Relaxed structures from a DFT study of Ga on Si's site next to S on O's site in SiO2 (P3221)

They can include metastable forms and reference structures, such as a clean host or a free molecule. Learned potentials proposed many of the starting structures, and made any amorphous part.

A periodic cell (GaO95SSi47, charge +1), relaxed in HSE06:
144
Lattice="-12.4556 4.3147 0 -2.4911 -12.9442 0 7.4733 4.3147 10.9336" pbc="T T T"
Si -3.708 -6.362 0.039
Si -11.216 -2.096 0.095
Si -6.295 -2.039 0.18
O -7.246 -6.265 0.628
O -12.265 2.816 0.577
O -4.83 -10.518 0.705
O -12.213 -6.12 0.767
O -2.323 -6.002 0.787
O -4.868 -1.749 0.849
O -7.335 2.549 0.758
O -9.838 -1.794 0.903
O -9.847 1.772 0.918
O -2.288 -11.145 1.031
O -2.31 -2.351 1.029
O -9.729 -6.938 1.07
O -4.755 -6.936 1.125
O -4.86 1.729 1.052
O -12.31 -2.511 1.202
O -7.352 -2.407 1.392
Si -11.248 2.141 1.627
Si -3.702 -10.941 1.772
Si -11.133 -6.685 1.805
Si -6.187 -6.633 1.793
Si -6.242 2.033 1.818
Si -1.273 -6.493 1.904
Si -3.686 -2.21 1.852
Si -8.809 -2.243 2.025
O 0.491 -3.521 2.136
O -11.646 -8.043 2.48
O -4.098 -3.621 2.52
O -1.642 0.638 2.513
O -6.818 0.666 2.51
O -6.704 -7.944 2.568
O -1.783 -7.854 2.596
O -6.026 -5.403 2.837
O -3.57 -9.779 2.878
O -9.391 -3.503 2.867
O 1.461 -1.212 2.897
O -10.974 -5.579 2.998
O -1.068 -5.355 3.038
O -3.532 -1.103 3.013
O -6.028 3.136 2.975
O -8.786 -1.077 3.241
Si -0.213 -4.055 3.489
Si -2.672 -8.696 3.641
Si -5.031 -4.379 3.598
Si -10.093 4.228 3.605
Si -7.626 -8.658 3.675
Si -2.604 0.041 3.665
Si -7.581 0.012 3.753
Si -10.186 -4.505 3.857
O -1.181 -2.981 4.201
O 1.385 0.993 4.294
O -3.56 1.188 4.275
O -3.672 -7.718 4.433
O -8.604 -7.568 4.368
O -5.963 -3.325 4.392
O -8.507 1.046 4.548
O 0.955 -4.324 4.556
O -1.673 -9.42 4.692
S 0.731 -7.358 4.682
O -4.071 -5.139 4.652
Ga -10.241 -1.214 4.727
O -6.591 -0.806 4.691
O -9.121 3.593 4.722
O -4.197 3.659 4.824
O -1.705 -0.54 4.875
O -9.244 -5.097 4.982
Si 1.274 2.151 5.411
Si -3.655 -6.473 5.451
Si -6.061 -2.128 5.469
Si -1.181 -1.952 5.453
Si -3.672 2.276 5.461
Si -8.706 -6.52 5.588
Si -8.629 2.318 5.558
O -2.149 -6.34 6.051
O -4.622 -1.778 6.084
O 0.275 -1.762 6.118
O 2.734 2.384 6.063
O -7.266 -6.245 6.232
O -9.317 -1.372 6.19
O -2.24 2.51 6.156
O -7.181 2.589 6.192
O 0.35 -7.344 6.27
O -4.698 -6.753 6.643
O -2.167 -2.489 6.615
O 0.231 1.744 6.569
O -4.715 1.776 6.585
O -7.059 -2.552 6.662
O 2.772 -2.344 6.711
O -7.286 5.928 6.683
Si -1.029 -6.795 7.11
Si -6.134 -6.559 7.344
Si -8.494 -2.154 7.309
Si -3.617 -2.227 7.265
Si 1.289 -2.154 7.312
Si 3.725 2.027 7.292
Si -6.119 2.092 7.307
Si -1.182 2.061 7.285
O 3.224 -7.802 7.836
O -4.13 -3.595 7.94
O -1.493 -8.043 8.012
O 0.891 -3.538 8.017
O -6.619 0.735 8.009
O -0.693 -5.556 8.076
O -1.683 0.751 8.069
O -4.037 5.034 8.122
O 3.146 0.818 8.169
O 3.867 3.327 8.217
O -1.012 3.262 8.348
O -6.06 -5.329 8.382
O -3.56 -1.059 8.377
O 1.289 -0.992 8.435
O -5.969 3.258 8.404
O 4.117 -5.481 8.574
Si 2.329 -8.55 8.948
Si -0.049 -4.385 9
Si -5.089 -4.239 9.066
Si -2.598 -0.022 9.146
Si -0.063 4.319 9.097
Si -7.487 0.049 9.183
Si 2.224 0.041 9.239
Si -5.043 4.33 9.167
O 1.366 -7.536 9.743
O -1.116 -3.39 9.721
O -0.952 5.52 9.697
O 3.998 -3.168 9.842
O -5.982 -3.095 9.758
O -5.988 5.422 9.87
O -3.5 1.025 9.981
O 5.771 3.649 10.004
O 1.271 1.054 10.068
O 0.793 -5.047 10.203
O -4.158 -4.943 10.183
O -1.653 -0.83 10.172
O 3.188 -0.712 10.286
O -6.522 -0.561 10.324
O -4.153 3.566 10.271
O 0.692 3.598 10.332
Si -1.195 -2.219 10.846
Si 6.256 2.375 10.845
Si 1.234 -6.428 10.902
Si -6.143 -2.003 10.932
Si -1.215 6.612 10.855

A periodic cell (GaO95SSi47, net moment 1 μB), relaxed in HSE06:
144
Lattice="-12.4556 4.3147 0 -2.4911 -12.9442 0 7.4733 4.3147 10.9336" pbc="T T T"
Si -13.612 -6.349 0.05
Si -8.693 2.236 0.04
Si -11.196 -2.05 0.051
O -12.243 2.665 0.641
O -4.771 -10.423 0.664
O -2.301 -6.024 0.734
O -4.762 -1.84 0.699
O -12.209 -6.12 0.814
O -7.34 -6.085 0.838
O -9.776 -1.81 0.775
O -7.287 2.47 0.783
O -9.772 -7.129 0.872
O -2.277 -11.105 1.122
O -4.803 -6.785 1.074
O -7.257 -2.563 1.083
O -2.255 -2.48 1.085
O -9.803 1.814 1.128
O -4.767 1.815 1.066
O -12.28 -2.507 1.162
Si -11.086 -6.809 1.734
Si -3.721 -10.876 1.799
Si -8.643 -2.257 1.825
Si -3.672 -2.258 1.815
Si -6.157 2.035 1.846
Si -11.249 2.088 1.774
Si -6.186 -6.557 1.859
Si -1.258 -6.531 1.855
O 0.591 -3.595 2.341
O -11.674 -8.127 2.435
O -1.797 -7.91 2.498
O -9.108 -3.632 2.547
O -4.133 -3.628 2.531
O -1.697 0.7 2.508
O -6.613 -7.941 2.561
O -6.567 0.658 2.577
O -3.638 -9.72 2.923
O -10.639 -5.784 2.893
O -8.465 -1.118 2.941
O -3.554 -1.097 2.929
O -6.006 -5.416 2.984
O -1.099 -5.431 3.025
O 1.348 -1.168 2.988
O -5.995 3.201 2.954
Si -2.684 -8.639 3.633
Si -9.922 -4.537 3.569
Si -0.224 -4.191 3.606
Si -2.637 0.024 3.635
Si -10.108 4.234 3.626
Si -7.555 -8.641 3.667
Si -5.046 -4.317 3.669
Si -7.526 -0.032 3.679
S 0.839 -7.697 4.177
O -1.224 -3.076 4.224
O -8.465 1.089 4.344
O -3.594 1.135 4.304
O 1.461 1.077 4.311
O -3.582 -7.555 4.407
O -8.499 -7.53 4.362
O -5.98 -3.223 4.39
O -1.72 -9.377 4.701
O 0.801 -4.594 4.75
O -9.144 3.588 4.742
O -9.054 -5.003 4.824
O -4.1 -5.013 4.773
O -6.626 -0.731 4.817
O -1.724 -0.605 4.81
O -4.146 3.636 4.81
Si -1.215 -2.005 5.433
Si 1.285 2.225 5.429
Si -8.621 -6.412 5.514
Si -3.633 -6.37 5.503
Si -6.086 -2.076 5.521
Si -8.635 2.237 5.458
Si -3.681 2.243 5.472
Ga 1.379 -5.977 5.694
O 0.252 -1.8 6.078
O -9.363 -1.64 6.114
O 2.721 2.542 6.101
O -7.211 -6.167 6.231
O -2.185 -6.137 6.163
O -4.636 -1.772 6.154
O -7.229 2.529 6.188
O -2.246 2.45 6.171
O -2.189 -2.495 6.626
O 2.744 -2.54 6.56
O -4.743 1.779 6.591
O 0.245 1.765 6.575
O -7.255 6.095 6.575
O -4.689 -6.787 6.65
O -7.038 -2.573 6.725
O 0.305 -6.747 6.905
Si 1.294 -2.293 7.208
Si 3.763 2.069 7.247
Si -6.119 -6.566 7.349
Si -8.512 -2.248 7.315
Si -3.622 -2.242 7.316
Si -1.176 2.029 7.3
Si -6.158 2.07 7.303
Si -1.194 -6.524 7.389
O 0.831 -3.706 7.851
O -9.162 -3.601 7.924
O 3.239 0.709 7.929
O -4.131 -3.6 8.019
O -6.639 0.718 8.031
O -1.729 -7.884 8.064
O -1.643 0.692 8.068
O -4.078 5.011 8.069
O 3.895 3.237 8.345
O -6.028 -5.378 8.434
O 1.413 -1.151 8.352
O -3.524 -1.092 8.445
O -6.004 3.247 8.396
O -1.057 3.211 8.388
O 4.057 -5.496 8.531
O -1.204 -5.317 8.476
Si 2.343 -8.59 9.036
Si -0.106 -4.284 9.041
Si 2.341 -0.03 9.048
Si -5.066 -4.294 9.137
Si -5.078 4.335 9.138
Si -0.147 4.304 9.143
Si -7.518 -0.005 9.173
Si -2.616 0.022 9.169
O -0.879 -3.025 9.664
O 1.407 -7.502 9.762
O -3.573 1.128 9.848
O 1.412 1.053 9.796
O -6.025 5.455 9.8
O -5.98 -3.19 9.872
O 3.967 -3.245 9.875
O -1.104 5.356 9.896
O 3.314 -0.714 10.136
O -4.134 -5.027 10.232
O 0.806 -4.981 10.176
O 0.808 3.581 10.222
O 5.75 3.653 10.163
O -1.74 -0.656 10.347
O -6.534 -0.638 10.287
O -4.197 3.633 10.29
Si 1.281 -6.353 10.881
Si -1.187 -2.064 10.903
Si 3.78 -2.037 10.922
Si 1.298 2.214 10.911
Si 6.267 2.32 10.891

A periodic cell (GaO95SSi47, charge -1), relaxed in HSE06:
144
Lattice="-12.4556 4.3147 0 -2.4911 -12.9442 0 7.4733 4.3147 10.9336" pbc="T T T"
Si -8.601 -6.388 0.035
Si -1.22 -2.052 0.075
O -7.13 -6.129 0.648
O -11.843 -5.977 0.591
O -4.769 -10.312 0.673
O -2.256 -6.1 0.654
O -9.764 -1.811 0.709
O -4.795 -1.806 0.729
O -7.269 2.545 0.667
O -12.258 2.456 0.796
O -4.779 1.856 1.043
O -12.238 -2.568 1.114
O -7.275 -2.541 1.089
O -9.74 1.79 1.054
O -4.69 -6.821 1.175
O -2.309 -2.47 1.192
O -9.521 -6.875 1.263
S -2.124 -11.783 1.406
Si -11.028 -6.567 1.807
Si -6.141 -6.599 1.832
Si -1.215 -6.595 1.785
Si -8.684 -2.26 1.818
Si -11.122 2.011 1.843
Si -6.194 2.081 1.77
Si -3.878 -10.864 1.907
Si -3.757 -2.289 1.868
O -6.641 -7.969 2.52
O -11.615 -7.933 2.465
O -1.714 -7.938 2.516
O -4.216 -3.69 2.519
O -9.15 -3.616 2.543
O -11.552 0.613 2.522
O -6.65 0.704 2.477
O -2.247 0.907 2.603
O -1.055 -5.425 2.895
O -8.513 -1.092 2.918
O -6.059 3.215 2.907
O -3.688 -9.652 2.96
O -10.937 -5.494 3.028
O -6.079 -5.462 2.978
O 1.535 -1.2 2.998
O -3.71 -1.199 3.057
Si -7.573 -8.676 3.633
Si -2.641 -8.638 3.631
Si -0.082 -4.36 3.614
Si -7.555 0.001 3.616
Si -10.021 4.312 3.606
Si -5.138 -4.353 3.67
Si -10.029 -4.35 3.679
Si -2.826 -0.039 3.744
O -0.979 -3.215 4.303
O -8.477 -7.581 4.389
O -3.526 -7.517 4.367
O -10.969 -3.27 4.415
O -6.057 -3.233 4.366
O 1.507 1.038 4.412
O -8.481 1.094 4.351
O -1.631 -0.693 4.614
O -1.697 -9.384 4.708
O 0.815 -5.072 4.747
O -6.599 -0.7 4.708
O -3.759 0.863 4.693
O -4.149 3.494 4.7
O -9.031 3.647 4.699
O -9.035 -5.015 4.761
O -4.208 -5.032 4.8
Si -1.135 -2.023 5.378
Si -8.617 2.284 5.433
Si -8.623 -6.396 5.472
Si -3.694 -6.391 5.495
Si 1.313 -6.405 5.496
Si -6.161 -2.054 5.467
Si 1.312 2.234 5.463
Si -3.724 2.21 5.577
O 0.269 -1.715 6.109
O -7.201 2.562 6.145
O -7.21 -6.151 6.194
O -2.272 -6.106 6.191
O -9.755 -1.781 6.242
O -4.74 -1.834 6.189
O -2.251 2.467 6.177
O 2.711 2.559 6.201
O -2.209 -2.47 6.483
O 2.74 -2.463 6.537
O -4.747 -6.934 6.591
O 0.218 -6.86 6.586
O -7.261 -2.456 6.564
O 0.24 1.784 6.585
O -7.244 6.125 6.562
O -4.735 1.964 6.797
Si -3.616 -2.311 7.249
Si 1.316 -2.195 7.241
Si -6.153 -6.618 7.316
Si -1.194 -6.568 7.293
Si -8.648 -2.218 7.34
Si -1.178 2.033 7.304
Si 3.803 2.088 7.29
Si -6.232 2.127 7.356
O -3.966 -3.761 7.86
O 0.782 -3.552 7.928
O -1.665 -7.931 8.009
O -9.089 -3.606 8.034
O -6.748 0.746 7.973
O -1.643 0.675 8.036
O 3.334 0.728 8.018
O -4.215 4.998 8.044
O -5.96 -5.443 8.381
O -1.047 -5.391 8.382
O -3.465 -1.177 8.392
O 1.457 -1.057 8.376
O -1.05 3.214 8.4
O 3.963 3.246 8.399
O 3.911 -5.379 8.454
O -6.193 3.283 8.48
Si -5.032 -4.262 8.992
Si 2.411 -8.613 9.13
Si -0.115 -4.27 9.062
Si -2.582 -0.056 9.136
Si 2.365 0.049 9.115
Si -0.137 4.336 9.109
Si -7.664 0.104 9.153
Si -5.16 4.314 9.162
O -5.915 -3.025 9.399
O 3.782 -3.059 9.706
O 1.46 -7.507 9.811
O -1.053 -3.202 9.813
O -3.538 1.05 9.814
O 1.404 1.172 9.761
O -1.08 5.467 9.758
O -6.067 5.414 9.904
O 0.848 -4.967 10.145
O -4.19 -4.942 10.211
O -4.209 3.56 10.22
O -1.643 -0.712 10.275
O 3.237 -0.602 10.307
O 5.789 3.61 10.266
O 0.771 3.663 10.264
O -6.776 -0.377 10.366
Ga -6.025 -1.935 10.847
Si 1.304 -6.317 10.888
Si 3.762 -2.004 10.923
Si -3.704 2.203 10.927
Si 1.264 2.278 10.927
Si -1.218 6.625 10.881

A periodic cell (GaO95SSi47, charge +1), relaxed in DD-r2SCAN (41.7% exact exchange):
144
Lattice="-12.2604 4.2471 0 -2.4521 -12.7414 0 7.3562 4.2471 10.7833" pbc="T T T"
Si -3.625 -6.247 0.029
Si -11.024 -2.044 0.1
Si -6.173 -1.99 0.171
O -12.011 2.737 0.545
O -4.68 -10.362 0.642
O -7.076 -6.175 0.587
O -11.952 -6.024 0.697
O -2.217 -5.922 0.719
O -7.147 2.499 0.695
O -9.62 -1.763 0.839
O -4.733 -1.733 0.793
O -9.624 1.728 0.969
O -2.181 -10.983 1.07
O -9.517 -6.866 1.084
O -4.618 -6.825 1.146
O -2.211 -2.338 1.07
O -4.709 1.692 1.071
O -12.048 -2.47 1.253
O -7.182 -2.382 1.396
Si -11.043 2.069 1.624
Si -3.615 -10.802 1.747
Si -10.934 -6.617 1.765
Si -6.063 -6.562 1.769
Si -3.607 -2.207 1.833
Si -6.108 1.972 1.784
Si -1.235 -6.411 1.88
Si -8.644 -2.231 1.985
O 0.494 -3.516 2.107
O -11.496 -7.965 2.39
O -6.707 0.613 2.438
O -1.635 0.581 2.446
O -6.594 -7.882 2.492
O -1.767 -7.77 2.526
O -4.051 -3.61 2.462
O -5.951 -5.369 2.841
O -9.255 -3.485 2.78
O -3.531 -9.673 2.875
O 1.413 -1.236 2.903
O -10.807 -5.551 2.978
O -1.099 -5.285 3.018
O -3.502 -1.124 3.005
O -5.945 3.042 2.962
O -8.651 -1.087 3.206
Si -0.238 -4 3.451
Si -2.655 -8.562 3.593
Si -7.512 -8.536 3.62
Si -4.98 -4.314 3.56
Si -2.585 0.033 3.615
Si -9.956 4.161 3.552
Si -7.467 0.013 3.692
Si -10.034 -4.452 3.794
O -1.182 -2.901 4.126
O 1.352 1.017 4.205
O -3.523 1.194 4.191
O -3.643 -7.55 4.327
O -8.473 -7.425 4.266
O -5.906 -3.232 4.294
O -8.402 1.058 4.436
O 0.909 -4.261 4.525
S 0.722 -7.253 4.601
Ga -10.074 -1.184 4.65
O -1.675 -9.234 4.678
O -4.04 -5.012 4.654
O -6.493 -0.747 4.672
O -8.979 3.584 4.681
O -1.695 -0.501 4.837
O -4.143 3.625 4.793
O -9.094 -4.996 4.927
Si 1.271 2.137 5.345
Si -3.589 -6.356 5.385
Si -5.952 -2.076 5.399
Si -1.148 -1.901 5.384
Si -3.593 2.251 5.393
Si -8.542 -6.408 5.498
Si -8.473 2.3 5.469
O -2.079 -6.248 5.935
O -4.502 -1.768 5.977
O 0.314 -1.716 6.005
O 2.738 2.361 5.952
O -2.15 2.465 6.038
O -7.097 -6.151 6.106
O -9.141 -1.39 6.082
O -7.014 2.529 6.061
O 0.37 -7.249 6.178
O -4.586 1.74 6.541
O 0.28 1.703 6.523
O -4.576 -6.681 6.596
O -6.904 -2.514 6.607
O -2.085 -2.456 6.561
O 2.773 -2.303 6.638
O -7.123 5.825 6.605
Si -0.999 -6.725 7.007
Si -6.023 -6.5 7.246
Si -8.352 -2.159 7.214
Si -3.544 -2.233 7.173
Si 1.286 -2.145 7.203
Si -6.01 2.018 7.206
Si -1.147 1.991 7.191
Si 3.689 1.961 7.186
O -9.076 -3.499 7.703
O -4.078 -3.601 7.8
O 0.874 -3.54 7.844
O -1.498 -7.976 7.862
O -6.54 0.659 7.851
O -1.681 0.677 7.918
O -0.697 -5.524 8.009
O 3.079 0.734 7.99
O -4.01 4.888 7.964
O 3.807 3.208 8.165
O -5.982 -5.308 8.311
O -3.528 -1.107 8.311
O -5.917 3.143 8.335
O -1.022 3.15 8.289
O 1.249 -1.04 8.363
O 4.012 -5.44 8.486
Si 2.285 -8.429 8.835
Si -0.054 -4.326 8.868
Si -5.03 -4.192 8.945
Si -7.401 0.032 9.048
Si -2.584 -0.036 9.028
Si -5.005 4.247 9.04
Si -0.085 4.24 8.975
Si 2.173 0.028 9.104
O -1.101 -3.301 9.543
O -0.963 5.454 9.53
O 1.33 -7.374 9.555
O -5.91 -3.028 9.591
O 3.909 -3.092 9.661
O -5.929 5.376 9.682
O -3.478 1.041 9.807
O 1.237 1.077 9.878
O 5.663 3.643 9.945
O 0.778 -4.929 10.094
O -4.112 -4.842 10.088
O -1.647 -0.785 10.087
O 3.132 -0.665 10.179
O -6.447 -0.533 10.204
O -4.126 3.547 10.176
O 0.677 3.586 10.227
Si 1.25 -6.309 10.744
Si -1.15 -2.177 10.696
Si 6.178 2.347 10.709
Si -1.173 6.515 10.712
Si -6.022 -1.963 10.778

A periodic cell (GaO95SSi47, net moment 1 μB), relaxed in DD-r2SCAN (41.7% exact exchange):
144
Lattice="-12.2604 4.2471 0 -2.4521 -12.7414 0 7.3562 4.2471 10.7833" pbc="T T T"
Si -13.387 -6.234 0.035
Si -11.006 -2.003 0.036
Si -8.547 2.225 0.024
O -4.65 -10.254 0.608
O -4.643 -1.812 0.634
O -12.004 2.608 0.587
O -11.962 -6.047 0.738
O -7.137 -5.984 0.74
O -2.208 -5.925 0.66
O -9.57 -1.786 0.705
O -7.125 2.431 0.715
O -9.538 -7 0.931
O -2.195 -10.939 1.134
O -4.654 -6.7 1.103
O -7.091 -2.54 1.098
O -2.176 -2.444 1.092
O -9.602 1.769 1.135
O -4.644 1.784 1.088
O -12.038 -2.464 1.176
Si -10.898 -6.729 1.711
Si -11.056 2.025 1.738
Si -3.65 -10.728 1.761
Si -6.063 -6.484 1.816
Si -1.227 -6.441 1.813
Si -8.496 -2.261 1.786
Si -3.605 -2.246 1.775
Si -6.054 1.976 1.81
O 0.575 -3.581 2.275
O -11.507 -8.048 2.359
O -1.79 -7.812 2.419
O -9 -3.639 2.444
O -4.091 -3.613 2.449
O -1.694 0.648 2.425
O -6.546 -7.862 2.462
O -6.504 0.599 2.488
O -3.603 -9.605 2.903
O -10.547 -5.726 2.906
O -8.363 -1.164 2.934
O -3.53 -1.116 2.907
O -5.937 3.104 2.944
O -5.932 -5.38 2.968
O -1.117 -5.362 2.993
O 1.304 -1.189 2.96
Si -9.803 -4.475 3.514
Si -0.252 -4.119 3.543
Si -7.467 -8.51 3.599
Si -2.666 -8.501 3.57
Si -4.992 -4.255 3.608
Si -7.443 -0.046 3.617
Si -2.627 0.023 3.569
Si -9.975 4.162 3.563
S 0.805 -7.53 4.112
O -1.232 -2.983 4.117
O -8.372 1.092 4.237
O 1.412 1.091 4.201
O -3.566 1.154 4.196
O -8.388 -7.379 4.256
O -3.555 -7.397 4.299
O -5.918 -3.141 4.279
O -1.715 -9.195 4.66
O -4.057 -4.893 4.738
O 0.746 -4.481 4.708
O -9.028 3.56 4.7
O -8.933 -4.894 4.768
O -6.539 -0.682 4.771
O -1.727 -0.558 4.763
O -4.099 3.618 4.757
Si -1.195 -1.951 5.344
Si 1.275 2.205 5.341
Si -8.47 -6.292 5.425
Si -3.564 -6.252 5.418
Si -5.988 -2.028 5.43
Si -8.501 2.208 5.371
Si -3.612 2.23 5.38
Ga 1.366 -5.832 5.638
O -2.106 -6.05 6.035
O -4.534 -1.752 6.03
O 0.272 -1.758 5.957
O -9.188 -1.589 6.022
O -2.168 2.415 6.035
O 2.72 2.494 5.974
O -7.047 -6.065 6.092
O -7.083 2.472 6.058
O -2.124 -2.469 6.544
O 2.723 -2.513 6.489
O 0.282 1.729 6.504
O -4.626 1.751 6.52
O -7.095 5.996 6.511
O -4.569 -6.689 6.587
O -6.903 -2.543 6.64
O 0.339 -6.631 6.844
Si 1.269 -2.276 7.099
Si 3.717 2.009 7.138
Si -6.013 -6.493 7.235
Si -8.372 -2.235 7.212
Si -3.561 -2.24 7.202
Si -6.054 2.002 7.189
Si -1.149 1.97 7.186
Si -1.165 -6.452 7.279
O 0.777 -3.682 7.706
O -9.044 -3.582 7.769
O 3.176 0.65 7.777
O -1.713 -7.818 7.9
O -4.093 -3.597 7.859
O -6.548 0.645 7.868
O -1.648 0.633 7.906
O -4.049 4.88 7.896
O -5.96 -5.348 8.349
O 1.361 -1.169 8.26
O -5.946 3.142 8.309
O -1.069 3.115 8.299
O 3.808 3.145 8.256
O 3.976 -5.459 8.449
O -1.224 -5.279 8.383
O -3.495 -1.127 8.353
Si 2.279 -8.459 8.902
Si -0.147 -4.224 8.908
Si 2.272 -0.027 8.913
Si -5.021 -4.231 9
Si -7.421 -0.011 9.038
Si -2.603 0.009 9.031
Si -0.176 4.236 9.004
Si -5.03 4.255 8.996
O -0.921 -2.962 9.491
O 1.358 -7.357 9.595
O 1.357 1.09 9.599
O -5.957 5.396 9.616
O 3.882 -3.15 9.675
O -5.926 -3.1 9.674
O -3.546 1.131 9.671
O -1.117 5.328 9.69
O 3.215 -0.661 10.039
O 5.646 3.631 10.044
O -4.102 -4.895 10.131
O 0.764 -4.87 10.058
O 0.753 3.57 10.125
O -6.454 -0.586 10.179
O -1.728 -0.618 10.221
O -4.148 3.607 10.161
Si 1.271 -6.234 10.726
Si -1.144 -2.012 10.743
Si 1.284 2.202 10.749
Si 6.181 2.297 10.727
Si 3.736 -1.986 10.759

A periodic cell (GaO95SSi47, charge -1), relaxed in DD-r2SCAN (41.7% exact exchange):
144
Lattice="-12.2604 4.2471 0 -2.4521 -12.7414 0 7.3562 4.2471 10.7833" pbc="T T T"
Si -8.454 -6.266 0.031
Si -1.185 -2.002 0.075
O -4.654 -10.148 0.64
O -6.975 -6.038 0.601
O -2.183 -5.991 0.619
O -11.609 -5.885 0.566
O -7.11 2.526 0.621
O -9.569 -1.786 0.668
O -4.671 -1.765 0.685
O -12.014 2.398 0.747
O -12.011 -2.534 1.134
O -7.111 -2.498 1.111
O -9.529 1.752 1.083
O -4.664 1.827 1.068
O -4.576 -6.726 1.184
O -2.228 -2.436 1.212
O -9.328 -6.763 1.274
S -2.035 -11.594 1.387
Si -6.091 2.032 1.747
Si -10.834 -6.484 1.791
Si -6.033 -6.524 1.801
Si -1.192 -6.515 1.765
Si -8.533 -2.251 1.794
Si -3.684 -2.274 1.84
Si -10.925 1.95 1.824
Si -3.805 -10.728 1.871
O -6.558 -7.888 2.448
O -1.727 -7.854 2.446
O -11.426 -7.848 2.413
O -4.172 -3.672 2.442
O -6.58 0.656 2.4
O -9.018 -3.61 2.471
O -11.382 0.559 2.467
O -2.204 0.811 2.497
O -1.059 -5.382 2.899
O -8.404 -1.121 2.921
O -5.989 3.123 2.913
O -3.657 -9.565 2.968
O -10.788 -5.44 3.022
O -6.005 -5.419 2.963
O 1.501 -1.216 2.99
O -3.675 -1.225 3.052
Si -7.489 -8.528 3.586
Si -2.633 -8.513 3.585
Si -9.899 -4.274 3.63
Si -5.078 -4.291 3.612
Si -0.108 -4.29 3.573
Si -7.461 -0.003 3.566
Si -9.876 4.243 3.563
Si -2.81 -0.039 3.684
O -0.994 -3.116 4.194
O -8.385 -7.402 4.275
O -3.513 -7.378 4.278
O -10.824 -3.158 4.301
O -5.982 -3.154 4.268
O -8.373 1.106 4.262
O 1.467 1.052 4.331
O -3.736 0.928 4.548
O -1.649 -0.637 4.613
O -1.684 -9.197 4.68
O 0.767 -4.938 4.743
O -6.503 -0.651 4.67
O -4.117 3.517 4.7
O -8.902 3.626 4.678
O -8.93 -4.882 4.75
O -4.152 -4.92 4.756
Si -1.106 -1.972 5.307
Si -8.476 -6.267 5.398
Si -3.618 -6.272 5.418
Si 1.308 -6.276 5.424
Si -6.042 -2.005 5.386
Si 1.311 2.223 5.396
Si -8.463 2.263 5.365
Si -3.656 2.211 5.496
O 0.315 -1.692 5.985
O -2.173 2.428 6.05
O -7.03 2.516 6.023
O -7.042 -6.06 6.057
O -2.176 -6.017 6.053
O -4.609 -1.811 6.062
O -9.547 -1.748 6.118
O 2.724 2.526 6.086
O -2.117 -2.454 6.441
O 0.274 -6.763 6.542
O -7.094 -2.422 6.507
O 2.749 -2.427 6.495
O 0.285 1.767 6.54
O -7.072 6.026 6.522
O -4.615 -6.807 6.551
O -4.61 1.913 6.738
Si 1.309 -2.184 7.143
Si -6.044 -6.528 7.215
Si -1.157 -6.491 7.189
Si -3.539 -2.306 7.153
Si -8.491 -2.206 7.239
Si -1.151 1.985 7.204
Si 3.763 2.032 7.198
Si -6.112 2.064 7.25
O -3.925 -3.746 7.729
O 0.749 -3.536 7.787
O -6.661 0.692 7.822
O -1.664 -7.85 7.856
O -8.966 -3.59 7.888
O -1.638 0.628 7.888
O 3.262 0.672 7.871
O -4.166 4.887 7.901
O -5.913 -5.376 8.3
O -1.056 -5.348 8.3
O -3.427 -1.201 8.31
O 1.399 -1.074 8.294
O -1.073 3.134 8.32
O 3.88 3.151 8.334
O 3.834 -5.337 8.377
O -6.11 3.189 8.388
Si -4.986 -4.192 8.869
Si -0.143 -4.203 8.937
Si 2.354 -8.477 9.011
Si -2.562 -0.057 9.012
Si 2.303 0.044 8.989
Si -7.559 0.1 9.024
Si -5.102 4.247 9.034
Si -0.164 4.27 8.98
O -5.835 -2.933 9.235
O 3.711 -2.987 9.55
O 1.416 -7.349 9.641
O -1.071 -3.114 9.642
O -3.509 1.062 9.649
O 1.366 1.189 9.599
O -1.081 5.425 9.59
O -6.002 5.366 9.727
O 0.807 -4.845 10.047
O -4.163 -4.828 10.108
O -4.164 3.541 10.118
O 0.737 3.642 10.149
O -1.624 -0.656 10.164
O 3.169 -0.566 10.19
O -6.662 -0.327 10.236
O 5.685 3.598 10.167
Si 1.292 -6.195 10.742
Ga -5.898 -1.868 10.683
Si -1.187 6.547 10.734
Si 3.717 -1.957 10.773
Si -3.639 2.184 10.78
Si 1.261 2.268 10.776
